First-principles data

compound	space group	system	theory	remark	result
alpha-quartz SiO2	P3221	interstitial Au, charge +1	DFT-r2SCAN	such values missed their lab check	initial-state O 1s binding-energy shift from the perfect crystal (mean over 2 atoms 2.1 Å from the defect's centre) 2.47 eV; initial-state O 1s binding-energy shift from the perfect crystal (mean over 2 atoms 2.7 Å from the defect's centre, the lower in value of 2 sorts there) 1.10 eV; initial-state O 1s binding-energy shift from the perfect crystal (mean over 2 atoms 2.7 Å from the defect's centre, the higher in value of 2 sorts there) 1.17 eV; initial-state O 1s binding-energy shift from the perfect crystal (mean over 2 atoms 3.2 Å from the defect's centre) 0.85 eV; initial-state O 1s binding-energy shift from the perfect crystal (one atom 3.5 Å from the defect's centre) 0.78 eV
monoclinic HfO2	P21/c	point defect Ru_i, charge 0	DFT-r2SCAN	such values missed their lab check	initial-state O 1s binding-energy shift from the perfect crystal (one atom 4.1 Å from the defect's centre) 0.17 eV